First-principles data

Compound; Space group; Case; Theory; Share of the lattice thermal conductivity that is tunnelling between modes at 300 K by the Boltzmann equation in a learned potential [%]; Share of the heat-carrying phonons' scattering that is by four-phonon collisions at 300 K by the Boltzmann equation in a learned potential [%]; Free path beyond which half of the heat is carried at 300 K by the Boltzmann equation in a learned potential [nm]; Lattice thermal conductivity along a at 300 K by the Boltzmann equation in a learned potential [W/(m K)]; Lattice thermal conductivity along b at 300 K by the Boltzmann equation in a learned potential [W/(m K)]; Lattice thermal conductivity along c at 300 K by the Boltzmann equation in a learned potential [W/(m K)]
Pb3Sb4O9; R3; temperature: 300; Boltzmann equation in PET-MAD, on a structure that the potential relaxed and DFT didn't; 42.01; 17.2; 7.2; 0.67; 0.67; 0.61
AgLa9Si6O26; P3; temperature: 300; Boltzmann equation in PET-MAD, on a structure that the potential relaxed and DFT didn't; 49.49; 13.8; 9.4; 0.95; 0.95; 1.25
tetragonal AgInS2; I-42d, no. 122; temperature: 300; Boltzmann equation in PET-MAD, on a structure that the potential relaxed and DFT didn't; 23.42; 40.7; 5.3; 0.56; 0.56; 0.54
tetragonal Be14SnTe16; P-42m, no. 111; temperature: 300; Boltzmann equation in PET-MAD, on a structure that the potential relaxed and DFT didn't; 1.00; 9.0; 112.2; 18.61; 18.61; 9.94